## Pb2Sn2HgS5 (Cm), Cm order with 50% unlike pairs
mBEEF results
remark: doubtful: it includes the strain energy of another functional's geometry
energy per atom referenced to the Cm-ordered phase with 14% unlike pairs: -2.628 meV atom⁻¹